Computed values

[r2SCAN] NiSi2 (Fm-3m), +1% biaxial strain in the (001) plane: in-plane ρλ product = 13.78 10⁻¹⁶ Ω m², out-of-plane (c-axis) ρλ product = 14.67 10⁻¹⁶ Ω m², E_strained − E_unstrained = 1.244 meV/atom, direction-averaged in-plane stress σip (positive for tension) = 1.631 GPa